Task: estimate the PBE0-D3(BJ) on r2SCAN+rVV10 geometries result for one CO2 molecule in Si₃₂P₄O₇₄ supercell representing PSG with Si/P = 8 (deepest energy well in a single cell, centered 2.64 Å from the closest atom of the undisturbed matrix, with a closest contact of 2.68 Å between C and O) (remark: not checked against measurements; the glass is a bond-switching model).
Answer: E(host + dissolved gas) − E(host) − E(free gas) -0.40 eV

Q: What does LAK give for substitutional Mg_Si in the a-SiO₂-based stack between Ru(0001) electrodes, O excess 1.1 nm⁻² (2.8 Å off the electrode's outermost plane at interface 1, site: 4 O, 10.5×10¹³ per cm²) (remark: one site in one model)?
A: The electron transfer to the electrode from the defect (QTAIM/Bader), number of electrons is -0.94 and the Bader charge of the Mg atom is 1.76 e.

Q: What does CCSD(T)//ωB97X-D3(BJ) give for electron-impact ion-pair formation from gas-phase HfH₄ giving HfH₃⁺ and H⁻ (remark: not checked against measurements)?
A: The thermochemical threshold at 0 K is 9.97 eV.

Task: estimate the r2SCAN+rVV10 result for germanium atom replacing selenium in a free-standing 1T-PtSe₂ monolayer (remark: not checked against measurements).
Answer: formation energy when neutral (from diamond-structure Ge and solid Se) 1.30 eV

Q: What does transition-state theory on r2SCAN+rVV10 give for the reaction HfCl4 → HfCl3* + Cl* at a full inhibitor layer of 3-hexyne (bound by hexyne → C6H9* + H*; 2.6 per nm²), less one molecule per cell, on clean C54-TiSi₂(001) surface (A = 1.57 nm², P = 10 Pa) (remark: not checked against measurements; from a constrained structure, not a true saddle; the product can fall back, so it assumes a further step that takes 1 s; the slab has a lower form; with estimated vibrations)?
A: The log10 of the net rate per site in s⁻¹ at 150 °C, ignoring competing reactions is -6.4, the log10 of the net rate per site in s⁻¹ at 250 °C, ignoring competing reactions is -5.2 and the log10 of the net rate per site in s⁻¹ at 350 °C, ignoring competing reactions is -4.4.

Task: estimate the DD-r2SCAN result for Be_{Hf} in m-hafnia (spin magnetic moments of 1 and 0 μB in charge states -1 and -2, respectively) (remark: it has rearranged away from the named sites; one charge is never the lowest (negative U); such barriers missed their lab check, and real ones can be far lower).
Answer: classical barrier for electron capture at charge state -1 (configuration-coordinate diagram) 1.98 eV

Task: estimate the r2SCAN result for a Ga atom (bonded to 4 O; to 5 O without the defect; 2.26 Å from the defect) at an O vacancy holding one H (charge +1; as H on metal; the missing O was bonded to 2 Ga and 2 Zn; nearest metals Ga at 1.8 Å, Ga at 2.3 Å, Zn at 2.3 Å, Zn at 2.5 Å and Zn at 3.2 Å) in amorphous In-Ga-Zn-O (In:Ga:Zn = 1:3:6) (remark: such values missed their lab check; a learned potential made the glass).
Answer: nuclear quadrupole coupling constant C_Q of ⁷¹Ga 10.6 MHz and quadrupolar asymmetry parameter ηQ 0.25

Task: estimate the scalar-relativistic ωB97M-V result for the argon–chromium neutral-atom pair in isolation (lowest-energy state found, with respect to the isolated atoms) (remark: not checked against measurements).
Answer: two-body interaction energy at 1.8 Å separation 3.535 eV, two-body interaction energy at 2 Å separation 1.761 eV, two-body interaction energy at 2.2 Å separation 0.936 eV, two-body interaction energy at 2.4 Å separation 0.515 eV, two-body interaction energy at 2.6 Å separation 0.311 eV and two-body interaction energy at 2.8 Å separation 0.204 eV

Task: estimate the PBEsol result for Asᵢ in bixbyite yttria (at the lowest point of the migration energy curve) (remark: a rival form or path lies close; not checked against measurements).
Answer: Ω_rel for q = -1 with EF at the valence-band maximum 24.6 Å³ and relaxation volume ΔV_rel of the -1 charge state, Fermi energy at the conduction band edge 20.5 Å³

Task: estimate the rev-vdW-DF2//r2SCAN+rVV10 result for the reaction O-Ta(NtBu)(NEt2)2* + H2O → O-Ta(NtBu)(NEt2)(OH)* + HNEt2 (co-reactant's ligand exchange; following O-H* + Ta(NtBu)(NEt2)3 → O-Ta(NtBu)(NEt2)2* + HNEt2; the grafted Ta is bonded to two O of the surface) on a-InGaZnO₄ surface, OH coverage 6.9 nm⁻² (surface supercell of 1.16 nm²) (remark: not checked against measurements; one patch of a glass that a learned potential made; the reference surface relaxed to a lower form).
Answer: E_ads before reaction (negative = bound) -0.90 eV, reaction energy from separated reactants to separated products -0.16 eV, reaction energy from separated reactants to separated products, best site found -0.25 eV, reaction energy excluding product desorption (separated reactants to adsorbed products) -0.70 eV and desorption energy E_des (gaseous product) 0.55 eV

Q: What does r2SCAN ΔSCF give for a random atom in non-crystalline In-Ga oxide of metal composition In:Ga = 1:1 (defectless) (remark: not checked against measurements; a learned potential made the glass)?
A: The mean Ga 2p core-level binding-energy shift over 8 sites (relative to the Ga mean in the defect-free film) is 0.05 eV, the Ga 2p core-level shift (CLS) from the mean Ga 2p BE of the defect-free film, minimum across 8 sites is -0.33 eV, the ΔBE(Ga 2p) relative to the Ga mean in the defect-free film (max of 8 sites) is 0.30 eV, the Ga 2p ΔBE spread (1σ over 8 sites) is 0.22 eV, the Ga 2p ⟨ΔEb⟩ over the 5 sites with bonds to 4 O (zero at the mean Ga binding energy of the film without defects) is 0.18 eV and the Ga 2p ⟨ΔEb⟩ over the 3 sites with bonds to 5 O (zero at the mean Ga binding energy of the film without defects) is -0.17 eV.

Task: estimate the r2SCAN+rVV10 result for the ligand transfer F* + Sn(acac)2 → acac* + SnF(acac), which hands acac to a top Al atom (originally bonded to 5 F) on fivefold-coordinated site on the α-AlF₃ (01-12) surface (cell area 1.92 nm²) (remark: not checked against measurements).
Answer: reaction energy from the separated reactants to the separated products -1.49 eV, E(adsorbed products) − E(separated reactants) -2.62 eV and desorption energy of the product molecule 1.13 eV

Q: What does RPBE-D3//r2SCAN+rVV10 give for thiophene adsorbed on Si(100)-(2×1), with one Cl on each dimer atom (molecular adsorption, coverage 0.85 nm⁻²) (remark: not checked against measurements)?
A: The Ead (negative values indicate attraction to the surface) is -0.26 eV.

Q: What does rev-vdW-DF2 give for CH₃Cl adsorbed on the Al-terminated RuAl(100) surface (remark: this method missed its lab check)?
A: The adsorption energy, with more negative values meaning stronger binding is -0.37 eV and the ΔEf (vs. CH₄(g), HCl(g), H₂(g)) is 0.48 eV.

Task: estimate the r2SCAN-D4//PBE0-D3(BJ) result for the gas-phase reaction AlCl2(O2CH) → AlHCl2 + CO2 (remark: not checked against measurements; the saddle lies below the separated products).
Answer: one-step activation enthalpy at 298 K 172.0 kJ/mol

Task: estimate the r2SCAN result for a substitutional nitrogen impurity (N_O) in amorphous In-Ga-Zn-O of composition In:Ga:Zn = 3:1:2 (on a fourfold-coordinated O site with In neighbors at 2.08, 2.16, 2.20 and 2.28 Å in the defect-free host) (remark: a learned potential made the glass; not checked against measurements, and a related check on crystals missed; a single hole may be bound too weakly; one site in one model).
Answer: (+/0) CTL below the CBM 1.03 eV, (0/−) CTL below the CBM 0.76 eV, (+/0) CTL above the VBM 0.18 eV and (0/−) CTL above the VBM 0.45 eV

Q: What does r2SCAN ΔSCF on r2SCAN+rVV10 geometries give for a C atom (bonded to 2 H and 2 C) of intact adsorbed butanal on pristine Mo(110) (areal coverage of 0.89 per square nanometer) (remark: not checked against measurements)?
A: The core-level C 1s binding-energy shift (relative to C bonded to 2 H and 2 C in gaseous butanal, 1.52 and 1.52 Å from its heavy neighbours, after adding the adsorbate-free surface's work function) is -1.19 eV, the initial-state part of the C 1s shift (relative to C bonded to 2 H and 2 C in gaseous butanal, 1.52 and 1.52 Å from its heavy neighbours, after adding the adsorbate-free surface's work function) is 0.95 eV and the final-state (screening) part of the C 1s shift (relative to C bonded to 2 H and 2 C in gaseous butanal, 1.52 and 1.52 Å from its heavy neighbours, after adding the adsorbate-free surface's work function) is -2.14 eV.

Q: What does ωB97M-V//ωB97X-D3(BJ) give for the gas-phase dissociation AlMe(OMe)2⁻ → AlMe(OMe) + OCH3⁻ (remark: not checked against measurements; the ion is at best metastable)?
A: The E_diss at 0 K is 3.32 eV.

Task: estimate the LDA result for an R-stacked bilayer of trigonal prismatic MoSe₂ with the top-layer anions directly above the bottom-layer metal atoms (biaxially strained by +2%, stacking written from the bottom layer up, anion sites capitalized) (remark: not checked against measurements).
Answer: d_int (distance between the layers' facing atomic planes) 2.989 Å, electrostatic potential difference (vacuum above minus vacuum below) -79.6 mV, rigid-layer shear mode frequency 20.8 1/cm, out-of-plane rigid-layer mode frequency 31.5 1/cm, valence-band splitting Δv(K) between the two highest bands 89 meV and average electrostatic potential at the top-layer atoms relative to the bottom-layer atoms -76.2 mV

Q: What does r2SCAN-D4/SMD//B3LYP-D4 give for the aqueous oxidation of the Si-Si bond of Si(SiH3)(SnH3)(OH)-SiH3 (a cluster model of SiGeSn) by HO2⁻ (3 more waters included explicitly, 1 mol dm⁻³ etchant, oxidation proceeds stepwise) (remark: this method missed its lab check)?
A: The ΔGRC relative to isolated reactants (T = 25 °C) is -22.0 kJ/mol, the Gibbs free energy change at 25 °C from the separated reactants to transition state 1 (Si-O bond-forming step) is 21.3 kJ/mol, the ΔG(INT) vs. separated reactants (bond intact, 25 °C) is 4.1 kJ/mol, the relative free energy ΔG of transition state 2 (3 H transfers accompanying Si–O formation and rupture of Si–Si and O–O) at 25 °C with the separated reactants taken as zero is -1.0 kJ/mol and the ΔG of the product complex vs. separated reactants (25 °C) is -518.3 kJ/mol.

Q: What does r2SCAN give for Ta solute atom at the [001] symmetric tilt Σ5 (210) grain boundary in face-centred cubic Rh (Rh-site substitution, d = 1.9 Å from the GB plane, GB area per solute 0.81 nm²) (remark: this method missed its lab check)?
A: The solute segregation energy, referenced to a substitutional site in bulk Rh (negative values favour segregation) is -0.04 eV.

Task: estimate the r2SCAN on r2SCAN+rVV10 geometries result for the reaction Hf-O + H2O → Hf-OH + H-O of one molecule with one Hf-O bond in HfAl₂O₅ glass (lowest-lying among such bonds considered) (remark: the same calculation in r2SCAN+rVV10 missed its lab check on reaction energies; a learned potential made the glass; the search is unsure in glasses with a metal; the attacked bond doesn't fully break).
Answer: ΔrE relative to the infinitely separated molecule and glass, negative if exoergic -1.20 eV

Q: What does HSE06+D3(BJ) give for a regular B-N bond near the interface of h-BN on monolayer WSe2 (1.9 Å into the h-BN from interface 1, total charge 0, reaction: among the atoms of B-N + H2, a step that breaks H-H and forms B-H and N-H) (remark: one path at one site in one model; may include a change elsewhere in the stack; not checked against measurements)?
A: The ΔE = E_final − E_initial is 1.30 eV.

Task: estimate the HSE06+rVV10 on r2SCAN+rVV10 geometries result for single cadmium adatom on suspended monolayer PtSe₂ (1T polytype) without defects (remark: not checked against measurements).
Answer: ΔE‡ for passage through the sheet, relative to the landing site 2.39 eV